Calculated properties

[HSE06 ΔSCF on r2SCAN+rVV10 geometries] β-Si3N4(0001) with 6.0 Si-H and 6.0 NH per nm², surface N atom (bonded to H and 2 Si; 0.2 Å below the surface's top heavy atom; one of 9 alike) (remark: its lab check passed, but had no case like this): core-level N 1s binding energy (from the vacuum level, calibrated to one measured line) = 402.16 eV, core-level N 1s binding-energy shift (relative to the substrate's own line) = 0.67 eV
[PBEsol ΔSCF on r2SCAN+rVV10 geometries] silanol-terminated SiO2 (α-cristobalite, (101) face) with 4.9 single ≡Si–OH sites per nm², N atom (in C4H12N2Sn; bonded to 2 C and Sn; accepting an H bond from O) of the adsorbed product of the step O-Sn(NMe2)3* + H → O-Sn(NMe2)2* + HNMe2 (earlier: Sn(NMe2)4 binds at O-H and loses NMe2 as HNMe2), coverage = 0.61/nm2 (remark: its lab check passed, but had no case like this; the product may have lower forms): core-level N 1s binding energy (from the vacuum level of the adsorbate-free surface, calibrated to one measured line) = 404.00 eV